DFT-HSE06 run on Si hopping along O-Si⁴⁺-O in amorphous SiO2, model B (around 19: Si-O-Si 127° and 144°) finished: energy change in the hop = 0.700 eV